{"formula": "one Zr atom on free-standing monolayer 1H-MoTe2 with O in place of one Te of the upper face", "xc": "rev-vdW-DF2 on r2SCAN+rVV10 geometries", "remark": "the same calculation in r2SCAN+rVV10 missed its lab check", "E_TS − E_free atom for penetration through the sheet [eV]": -2.33, "transition-state energy for passing through the sheet, relative to an adatom on the pristine sheet [eV]": 0.07}
{"formula": "one Y atom on free-standing monolayer 1H-MoTe2 with one Te vacancy in the upper face", "xc": "rev-vdW-DF2 on r2SCAN+rVV10 geometries", "remark": "the same calculation in r2SCAN+rVV10 missed its lab check; the highest hop lies on one face, not in the crossing", "E_TS − E_free atom for penetration through the sheet [eV]": -1.88, "transition-state energy for passing through the sheet, relative to an adatom on the pristine sheet [eV]": 0.00}